First-principles data

1. monoclinic BaAuO2 (space group C2/m, #12): r2SCAN bulk modulus B0 82 GPa
2. Y3ZrN4 (space group C2/m): r2SCAN bulk modulus B0 191 GPa
3. K4Fe2O5 (space group P21/c): r2SCAN+U bulk modulus B0 53 GPa
4. tetragonal Zr8Pd3Ag (space group P4/mmm, #123): r2SCAN bulk modulus B0 124 GPa
5. cubic Cu7Au (space group Fm-3m, #225): r2SCAN+rVV10 bulk modulus B0 169 GPa
6. tetragonal AgHg2GaSe4 (space group I-4, #82): r2SCAN+rVV10 bulk modulus B0 53 GPa
7. LaRhTeO6 (space group P-31c): r2SCAN bulk modulus B0 149 GPa
8. rhombohedral BaSnF6 (space group R-3, #148): r2SCAN+rVV10 bulk modulus B0 50 GPa
9. orthorhombic TiMo (space group Cmmm, #65): r2SCAN bulk modulus B0 184 GPa
10. monoclinic Li3Al2CrO6 (space group C2/m, #12): r2SCAN bulk modulus B0 151 GPa
11. monoclinic Si3AsTe6 (space group P21/m, #11): r2SCAN+rVV10 bulk modulus B0 27 GPa
12. rhombohedral Al4B6O15 (space group R3, #146): r2SCAN+rVV10 bulk modulus B0 114 GPa
13. tetragonal ScTi2TaRu4 (space group P4/mmm, #123): r2SCAN bulk modulus B0 218 GPa
14. sulvanite-type Cu3TaS4 (space group P-43m, #215): r2SCAN bulk modulus B0 42 GPa
15. monoclinic Cs2Gd6N2Te7 (space group C2/m, #12): r2SCAN+rVV10 bulk modulus B0 35 GPa
16. pyrochlore Sc2Si2O7 (space group Fd-3m, #227): r2SCAN bulk modulus B0 267 GPa